Calculated properties

formula  space group  system  method  remark  theoretical band gap [eV]  measured
polar orthorhombic HfO₂  Pca2₁  +3% axial strain in the [100] direction  HSE06@PBE  -  6.3  unstrained HfO2 (phase not stated): band gap = 5.68 eV (approximate value)
TiSn3Se8  R-3m  on the lattice of TiSn3S8  r²SCAN  -  0.0  -
tetragonal K₂SnBr₆  P4/mnc  -  r²SCAN  -  1.9  -
SbTaN₂O  Fmmm  -  PBE0@PBE  doubtful: the step to a band edge, which was taken from another method's bands, may not hold here  1.4  -